Calculated properties

compound & space group & functional & remark & result \\
\hline
cubic GaHf3C & Pm-3m, #221 & hybrid DFT (HSE06) & without LO-TO splitting & ω_max(Γ) 622 cm-1 \\
triclinic C5H5N3O & P-1, #2 & r2SCAN+D3(BJ) & - & conduction-band effective mass 2.19 m_e \\